r2SCAN on HSE06 geometries predicts that substitutional Hf on the Y site (HfY) in bixbyite yttrium sesquioxide (charge 0, spin 1/2, on the Y site with 6 O at a mean 2.28 Å, about C1 symmetry, nucleus: Y with 6 O at 2.23 to 2.43 Å, with the most spin) (remark: hardly checked against measurements for such a metal; the orbital term is left out, and may be large; the isotropic part lacks core polarization) has an A_iso(⁸⁹Y) of -33.4 MHz and an axial component b of the ⁸⁹Y hyperfine tensor (where A∥ = a + 2b) of -3.71 MHz.